Computed values

r²SCAN predicts that HfZrTi2O8 (C222) (remark: doubtful) has a hole mass (harmonic mean over directions) of 2.624 m_e.
rev-vdW-DF2 gives SiC (P-6m2, #187) (-2% [1-100] uniaxial strain) a hole mass (harmonic mean over directions) of 0.735 m_e, an energy relative to the unstrained cell of 8.076 meV/atom and a uniaxial stress, positive in tension of -9.276 GPa. In the lab, unstrained SiC (6H, P63mc) shows a hole mass of 1 m_e (single overall value).
GLLB-SC predicts that CuPt-ordered GaP0.5As0.5 (under biaxial strain of +2.25% in the (0001) plane, other dimensions fixed) has a hole mass (harmonic mean over directions) of 0.126 m_e.
DFT-LDA gives ordered AlAs0.875Sb0.125 (Pm, #6) a hole mass (harmonic mean over directions) of 0.281 m_e.
r²SCAN gives MoW3S6Se2 (Cm) (-0.8% uniaxial strain along [001]) a hole mass (harmonic mean over directions) of 0.690 m_e.
r2SCAN+rVV10 gives a nanosheet of ScTeCl (uniaxially strained by -2% along a shortest lattice vector) a hole mass (harmonic mean over directions) of 1.636 m_e.
r²SCAN predicts that rorisite (CaFCl) (P4/nmm) (+3.6% biaxial strain in the (100) plane) (remark: doubtful) has a hole mass (harmonic mean over directions) of 1.611 m_e.
GGA-PBEsol predicts that Hf2TiGeO8 (P2, #3) (+1.5% [001] uniaxial strain) (remark: doubtful) has a hole mass (harmonic mean over directions) of 2.467 m_e.
GGA-PBEsol gives monoclinic LiBO2 (remark: doubtful) a hole mass (harmonic mean over directions) of 2.140 m_e.
PBE+D3(BJ) gives ScSb3Se4Te2 (R3m, #160) (+2% [0001] uniaxial strain) a hole mass (harmonic mean over directions) of 0.152 m_e.
GLLB-SC gives Ga3AlPAs3 (Cm) (+0.8% biaxial strain in the (010) plane) a hole mass (harmonic mean over directions) of 0.198 m_e.
r²SCAN gives LaSbSc2O6 (R32) (at 16 GPa) a hole mass (harmonic mean over directions) of 1.018 m_e.
GGA-PBEsol predicts that Sr3Ti2SnO9 (P4/mmm, #123) (+1.2% [100] uniaxial strain) (remark: doubtful) has a hole mass (harmonic mean over directions) of 1.166 m_e.
vdW-DF-cx predicts that ordered Ge0.25Sn0.75O (P4mm, #99) has a hole mass (harmonic mean over directions) of 1.712 m_e.
DFT-LDA gives CsAgO (I4/mmm, #139) (remark: doubtful) a hole mass (harmonic mean over directions) of 2.366 m_e.
r2SCAN+rVV10 predicts that ordered Mg0.6Zn0.4S (I4/mmm, #139) (at 20 GPa) has a hole mass (harmonic mean over directions) of 0.451 m_e.
GGA-PBE predicts that Pb7S6Se (C2/m, #12) (+1% [001] uniaxial strain) has a hole mass (harmonic mean over directions) of 0.148 m_e, an energy relative to the unstrained cell of 0.422 meV/atom and a uniaxial stress, positive in tension of 0.528 GPa.
r²SCAN gives CdFe2O4 (I41/amd, #141) a hole mass (harmonic mean over directions) of 1.194 m_e and a largest spin moment on one atom of 4.063 μB.
r²SCAN gives ZrPtGe (F-43m, #216) a hole mass (harmonic mean over directions) of 0.362 m_e, a shear modulus (Hill average) of 66.33 GPa, a Young's modulus (Hill average) of 174.6 GPa, an elastic constant C11 of 225.1 GPa and an elastic constant C12 of 124.6 GPa.
GGA-PBE gives SnSi4C5 (I-4m2) (+1.8% shear strain between [100] and [001]) (remark: doubtful) a hole mass (harmonic mean over directions) of 0.530 m_e.
DFT-LDA predicts that RbGaSiO4 (P63, #173) (cell parameters taken from RbAlSiO4) (remark: doubtful) has a hole mass (harmonic mean over directions) of 2.569 m_e.
rSCAN gives ZrSiC2 (R3m, #160) (+0.8% [0001] uniaxial strain) a hole mass (harmonic mean over directions) of 0.773 m_e.
GGA-PBE gives BaPbTi2O6 (Amm2, #38) (under biaxial strain of +1.5% in the (001) plane, other dimensions fixed) a hole mass (harmonic mean over directions) of 1.481 m_e, an energy relative to the unstrained cell of 5.960 meV/atom and a mean in-plane stress, positive in tension of 4.688 GPa.
GGA-PBEsol predicts that Pb3ZrTi2O9 (Cm, #8) (-0.5% (001) biaxial strain) has a hole mass (harmonic mean over directions) of 0.514 m_e, an energy relative to the unstrained cell of 0.593 meV/atom and a mean in-plane stress, positive in tension of -1.112 GPa.